First-principles data

DFT-PBEsol predicts that a neutral Pd-on-Ag antisite (13-fold site) in Pd2Ag7 (space group P-62m) (27-atom cell, Ag-rich) has a formation energy of -0.08 eV.
PET-OMAD-S (machine-learned potential) predicts that a neutral In monovacancy (VIn) (site 2 of 2) in Mg5AgIn4 (space group P4/mmm, #123) (40-atom supercell, referenced to the pure elements) has a formation energy of 0.86 eV.
MS-B86bl predicts that a neutral Mg vacancy in MgLa2Zn (space group Fm-3m) (32-atom cell, from the pure elements) has a formation energy of 0.59 eV.
DFT-PBEsol gives a neutral Cu monovacancy (VCu) in Ti5Cu2Al3 (space group P-1, #2) (30-atom supercell, referenced to the pure elements) a formation energy of 1.97 eV.
DFT (r2SCAN) gives a neutral In monovacancy (VIn) (site 1 of 2) in In3Al2N5 (space group R-3m, #166) (40-atom supercell, referenced to the pure elements) a formation energy of 4.32 eV.
hybrid DFT (HSE06) predicts that a neutral Pd monovacancy (VPd) (site 3 of 3) in Pd3NiGe4 (space group Pm, #6) (32-atom supercell, referenced to the pure elements) (remark: doubtful: it includes the strain energy of another functional's geometry) has a formation energy of 2.25 eV.
PET-OMAD-S (machine-learned potential) gives a neutral Ca monovacancy (VCa) (8-fold site) in CaGe2 (space group P-3m1, #164) (Ge-rich environment, 36 atoms per supercell) a formation energy of 1.14 eV.
hybrid DFT (HSE06) gives a neutral Se monovacancy (VSe) (site 2 of 2) in Y6GeP2Se3 (space group P-1, #2) (36-atom supercell, referenced to the pure elements) (remark: doubtful: it includes the strain energy of another functional's geometry) a formation energy of 4.55 eV.
DFT (r2SCAN) predicts that a neutral Au monovacancy (VAu) (next to 1 Au, 1 In and 6 Sn) in PdAu3In3Sn3 (space group P3m1, #156) (30-atom supercell, referenced to the pure elements) has a formation energy of 1.05 eV.
HSE06+D3(BJ) gives a neutral Te antisite on the Cu site (TeCu) in Cu2TeBr6 (space group R-3, #148) (36-atom supercell, referenced to the pure elements) (remark: doubtful: it includes the strain energy of another functional's geometry) a formation energy of 2.62 eV.
r2SCAN+SOC predicts that a neutral Al monovacancy (VAl) (site 2 of 4) in Ga2Al2N3As (space group P1, #1) (32-atom supercell, referenced to the pure elements) (remark: doubtful: it includes the strain energy of another functional's geometry) has a formation energy of 5.16 eV.
DFT (r2SCAN) predicts that a neutral Au antisite on the Ge site (AuGe) in CaAu2GaGe (space group P4/nmm, #129) (30-atom supercell, referenced to the pure elements) has a formation energy of 0.39 eV.